the aqueous cleavage of the Ge-Ge bond of Ge(OGeH3)3-GeH3 (a cluster model of germanium under its native oxide) by F⁻, 3 further explicit waters, etchant at 1 mol/L, associative path | r2SCAN-D4/SMD//B3LYP-D4 (remark: this method missed its lab check) | Gibbs energy of the product complex relative to the separated reactants (25 °C): 12.1 kJ/mol
oxygen vacancy in low-density amorphous InGaZnO₄ (4.75 g/cm³), 168-atom sample no. 8 | HSE06 (relaxed in HSE06) (remark: a learned potential made the glass; not checked against measurements; the RPA puts such levels lower in energy) | transition level below conduction band (+2/0, between each charge's most stable site): 0.28 eV
tetragonal germanium(IV) oxide, (V_{O} + Al_{Ge}) complex, charge 0, spin 1/2, about C2v symmetry, nucleus: Ge with 6 O at 1.87 to 1.91 Å, 3.42 Å from the atom with the most spin, mean of 4 alike | DD-PBE0 on HSE06 geometries (remark: this charge is never the stable one) | quadrupole coupling eQVzz/h of ⁷³Ge: 16.1 MHz | net spin on the atom (in its Voronoi cell): 0.005 electrons
RuSi in Pm-3m, Ge migration by the vacancy mechanism, on Si's site, paired with a vacancy of Si | RPBE on r2SCAN geometries (remark: not checked against measurements) | solute-vacancy binding energy (positive if they attract): 0.05 eV
amorphous Ru60Si15O25, melt-quenched, atoms at rest | LDA + Kubo-Greenwood on PBEsol geometries (remark: the same calculation in r2SCAN missed its lab check on glasses; its elements have begun to separate, so it may depend on the cell's size; not fully relaxed; a learned potential made the glass) | residual resistivity: 190 μΩ cm
ZrB2 in P6/mmm, Fe migration by the interstitial mechanism | RPBE on r2SCAN geometries (remark: not checked against measurements; may not be converged with the cell's size) | solution energy at the highest saddle (against bulk Fe): 8.31 eV
Si diffusion along the Σ11 (113)[1-10] symmetric tilt grain boundary in fcc Rh | RPBE (remark: the same calculation in r2SCAN missed its lab check) | segregation energy from its most stable site in bulk Rh (negative if bound): -0.29 eV
protonolysis reaction SiF₄(g) + H₂O₂(g) → SiF₃OOH(g) + HF(g) | PW6B95-D3(BJ)//ωB97X-D3(BJ) (remark: the same calculation in ωB97M-V missed its lab check on activation energies) | activation enthalpy at 298 K (from separated reactants, singlet path): 112.9 kJ/mol
reaction Ni(Me-amd)2* → Ni(Me-amd)* + Me-amd* on Al/Ni-terminated NiAl(110) precovered with 2.4 Me-amd per nm², 1.64 nm² cell, Me-amd: N,N'-dimethylacetamidinate | harmonic transition-state theory on RPBE//rev-vdW-DF2 (remark: the barrier may be far too high, as the path may not begin at the reactant's lowest pose; the saddle has no imaginary mode on a rigid slab; any barrier to entering the layer is left out; may be too fast, as any rise to the separated fragments isn't counted) | log10 of the reaction probability per collision from the gas (300 °C, if the layer doesn't block it): -41.1
hexagonal lanthanum sesquioxide in P-3m1, trigonal, (V_{La} + Ge_{La}) complex, charge -1, spin 1/2, about C1 symmetry, nucleus: O with 1 Ge at 1.76 Å and 3 La at 2.56 to 2.95 Å, 2.66 Å from the atom with the most spin | hybrid DFT (HSE06) (remark: this charge is never the stable one) | isotropic ¹⁷O hyperfine coupling a: -17.9 MHz | axial ¹⁷O hyperfine coupling b (A∥ = a + 2b): -14.0 MHz | quadrupole coupling eQVzz/h of ¹⁷O: -5.70 MHz | field-gradient asymmetry η: 0.39 | net spin on the atom (in its Voronoi cell): 0.080 electrons | net s spin on the atom (in its PAW sphere): 0.003 electrons
initially bare W(110), after adding 7.1 Cl per nm², one impact of a neutral 25 eV Ar atom, incident along the normal, aimed at a point 0.1 Å from the highest atom, which is Cl, on a line that passes 0.08 Å from Cl 1.9 Å above the top and 1.30 Å from W 0.1 Å below the top, slab at 0 K, at the moment of the greatest force on the projectile | r2SCAN molecular dynamics (remark: one trajectory, not a mean) | force on the projectile: 31.3 eV/Å | distance from the projectile to the nearest Cl atom: 1.61 Å | depth of the projectile (below the host's highest atom, negative above it): -3.31 Å | kinetic energy of the projectile: 7.39 eV
Si(100)-(2×1), with one H on each dimer atom, band of the C-H stretch of CH2 bonded to C and N (the 2nd highest in wavenumber of 4 such; 3 modes per cell) at the reacting site after the step Si-H* + Hf(NEt2)4 → Si-Hf(NEt2)3* + HNEt2, 1.2 nm² cell | rev-vdW-DF2 (remark: not checked against measurements; the product may have lower forms) | infrared intensity (per cell, field normal to the surface): 37 km/mol
4H-carborundum, (Sc_{Si} + P_{Si}) complex, 4H polytype, charge +1, spin 1/2, on the quasi-cubic site of Si and the quasi-cubic site of Si, about C1 symmetry, nucleus: Si with 4 C at 1.86 to 1.88 Å, 1.86 Å from the atom with the most spin | hybrid DFT (HSE06) (remark: the isotropic part lacks core polarization) | isotropic ²⁹Si hyperfine coupling a: 28.8 MHz | axial ²⁹Si hyperfine coupling b (A∥ = a + 2b): -1.00 MHz
a free-standing (101) film of 6 cation layers cut from tetragonal (P42/nmc) ZrO2, indexed on a 3.6 × 3.6 × 5.2 Å cell, bare, doped with 2 Dy for Zr and 1 O vacancy per 45 Å² cell, dopants in the outermost cation layer | r2SCAN on r2SCAN+rVV10 geometries (remark: not checked against measurements) | solution energy (taking up bixbyite Dy2O3 and giving off monoclinic ZrO2): -0.645 eV per Dy | change on doping in the vacuum-level step (face near the dopants minus far face): -0.45 eV
Si–N bond cleavage in Si(NHSiH₃)(NH₂)₂-NHSiH₃ (a silicon nitride cluster model) by OH⁻ with N(CH₃)₄⁺ in aqueous solution, 3 further explicit waters, etchant at 1 mol/L, its parts already together, associative path | ωB97M-V/C-PCM//B3LYP-D4 (remark: this method missed its lab check; ωB97M-V's Si-N barriers are far below those from measured etch rates) | Gibbs energy barrier at 25 °C (largest rise from the reactants or any minimum reached first): 66.8 kJ/mol | log10 of the Eyring rate per bond in s⁻¹ (25 °C, 1 mol/L of preassociated etchant): 1.1
cubic diindium trioxide, (Zn_{In} + Zn_{In}) complex, charge -1, spin 1/2, on the In site with 6 O at a mean 2.18 Å and the In site with 6 O at a mean 2.19 Å, about C1 symmetry, nucleus: In with 6 O at 2.14 to 2.21 Å, 3.97 Å from the atom with the most spin | DD-PBE0 on HSE06 geometries (remark: this charge is never the stable one) | quadrupole coupling eQVzz/h of ¹¹⁵In: 167 MHz | net spin on the atom (in its Voronoi cell): 0.000 electrons
ZnF₂(110) carrying one additional ZnF₂ formula unit, ligand transfer F* + SiCl2(CH3)2 → Cl* + SiFCl(CH3)2, which hands Cl to the added Zn atom (originally bonded to 5 F), 1.65 nm² cell | r2SCAN+rVV10 (remark: the product has a lower form) | zero-point correction to the reaction energy (from the separated reactants to the separated products): 0.00 eV
indium gallium oxide (amorphous, 3 In per 1 Ga), In atom (with a share of the trapped electrons; neighbours O at 2.06, 2.08, 2.20 and 2.24 Å; nearest metal In at 3.01 Å; 1.96 Å from the defect) at an O vacancy (charge 0; the missing O was bonded to 3 In and 1 Ga; nearest metals In at 1.7 Å, In at 2.0 Å, Ga at 2.4 Å, In at 2.7 Å and In at 3.6 Å) | HSE06 ΔSCF on r2SCAN geometries (remark: not checked against measurements; a learned potential made the glass) | core-level In 3d binding-energy shift (relative to its element's mean in the defect-free film): -0.39 eV
metallic silver in Fm-3m, cubic, vacancy-mediated In diffusion on the Ag sublattice, path: the lowest for long-range travel | DFT (r2SCAN) (remark: a rival form or path lies close; the same calculation in PBEsol missed its lab check) | lowest principal value of the saddle's elastic dipole less the ground state's orientation average (positive if it expands the crystal): -0.1 eV | middle principal value of the saddle's elastic dipole less the ground state's orientation average (positive if it expands the crystal): 0.5 eV | highest principal value of the saddle's elastic dipole less the ground state's orientation average (positive if it expands the crystal): 5.5 eV
interstitial O atom near the interface of an Al₂O₃ layer on Si(001), 5.2 Å into the amorphous Al2O3 from interface 2, the lower (001) face of Si against Al2O3, bonded to 2 Al + 1 O at charge 0, bonded to 3 Al at charge -2 | TASK (remark: one site in one model; shallow levels aren't counted; its depth differs with its charge) | stable charge across the gap of Si: -2 e
In adsorbed on free-standing monolayer 1T-HfSe₂ | hybrid DFT (HSE06) (remark: depends on the cell's size; not checked against measurements) | formation energy when neutral (from solid In): 0.47 eV
Ga₂O₃ in the amorphous state, O atom (bonded to 3 Ga; 2.98 Å from the defect) at an O vacancy (charge +2; the missing O was bonded to 3 Ga; nearest metals Ga at 1.6 Å, Ga at 2.1 Å, Ga at 2.2 Å, Ga at 3.1 Å and Ga at 3.3 Å) | DFT (r2SCAN) (remark: not checked against measurements; a learned potential made the glass; includes a lasting rearrangement of the glass; without the cell's charged background, about 0.2 eV higher per unit of positive charge; with the core hole its sign may differ) | initial-state O 1s binding-energy shift (relative to its element's mean in the defect-free film): -0.15 eV | initial-state O 1s binding-energy shift (relative to the same atom without the defect): 0.39 eV
adsorbate-free Cu (111) facet, surface Cu atom (bonded to 9 Cu, and to Si of the adsorbate; level with the adsorbate-free surface's top heavy atom) beside reacted SiH2Br2 (split into BrH2Si (on Cu) and Br (on Cu)), coverage 1.14 per nm² | RPBE ΔSCF on r2SCAN+rVV10 geometries (remark: its lab check passed, but had no case like this; other products may be lower) | core-level Cu 2p3/2 binding energy (from the Fermi level, calibrated to one measured line): 933.07 eV | core-level Cu 2p3/2 binding-energy shift (relative to the substrate's own line): 0.26 eV
the aqueous oxidation of the Ge-Ge bond of Ge(OH)2-Ge on an edge of a ten-atom cage cut from germanium and capped with H, as on a (100) face (a cluster model of germanium) by H2O2, 3 further explicit waters, etchant at 1 mol/L, one-step oxidation | PBE0-D3(BJ)/SMD//B3LYP-D4 (remark: this method missed its lab check; the change with temperature is unreliable; ωB97M-V's barriers for Ge and SiGe are far above those from measured etch rates) | log10 of the Eyring rate per bond in s⁻¹ (80 °C, 1 mol/L of etchant): -6.2